Crystal & Space group & Functional & Bulk modulus [GPa] \\
\hline
SnMoNb$_2$ & #131 & r2SCAN & 191 \\
RhSr$_2$Si$_3$ & #69 & r2SCAN & 68 \\
Ba3SnO5 & I4/mcm & r2SCAN & 68 \\
Bi$_8$Pd$_4$Ca$_3$ & #55 & r2SCAN+rVV10 & 58 \\
AgSrBaGe$_3$ & #69 & r2SCAN & 52 \\
Ru$_4$HfY$_3$ & #123 & r2SCAN & 137 \\
LaBa$_3$S$_4$ & #13 & r2SCAN+rVV10 & 55 \\
Nb2AuIn & I4/mmm & r2SCAN & 165 \\
MnNi$_2$S$_6$ & #12 & r2SCAN+rVV10 & 42 \\
AgCuTiTe3 & C2/m & r2SCAN+rVV10 & 47 \\
SnP$_2$Se$_3$S$_3$ & #146 & r2SCAN+rVV10 & 23 \\
Zn$_2$AgCa$_2$ & #15 & r2SCAN & 44 \\